DFT results

HSE06 hybrid DFT run on Fe2LiNaP2 in P4mm (remark: doubtful: the cells may be in different spin or electronic states, so their differences needn't come from the stated change) finished: density of states N(E) averaged over approximately E_F ± 0.4 eV = 0.295 states/eV per atom